DFT results

LiAgMgSiSe3Te [#1] by HISS+SOC => calculated minimum vertical band gap 2.669 eV, direction-averaged hole mass m_h (harmonic mean) 0.892 mₑ
V4CuZn [#123] by r²SCAN => theoretical density 7.088 g/cm^3, average nearest-neighbor distance 2.507 Å, lattice constant a 2.507 Å, lattice parameter c 12.40 Å, Cu-site bond length averaged over the 12 nearest neighbours 2.611 Å
AlIn2Se2S2 [#12] by PBEsol => polycrystalline longitudinal sound velocity 4.236 km s⁻¹, aggregate shear-wave velocity V_S 2.398 km s⁻¹, Debye characteristic temperature from elastic data 285.4 K
CaMg2AsP [#164], (2,2) superlattice by PBEsol => electron effective mass 0.40 mₑ
SrLuZn2Si2 [P-3m1] by LDA => cell volume per atom 19.8 Å³/atom
ordered Cd2Sn0.5Ge0.5O4 [#12] by PBEsol (remark: doubtful: the gap is so narrow that the bands may be inverted) => direction-averaged hole mass m_h (harmonic mean) 1.489 mₑ
GaBrI2 [#12] by rVV10 => bulk modulus B_0 11 GPa
MgLaNi2P2 [P-3m1], -1% biaxial strain in the (11-20) plane by HSE06 => calculated band gap 0.00 eV